crystal	system	theory	remark	mixing energy relative to isostructural MgZnBr4 and MgZnCl4 sheets [meV/atom]
Mg2Zn2Br7Cl	free-standing 2D crystal	PBEsol+D3(BJ)	doubtful: it includes the strain energy of another functional's geometry	4.663
MgZnBrCl3	sheet	PBEsol+D3(BJ)	doubtful: it includes the strain energy of another functional's geometry	-1.688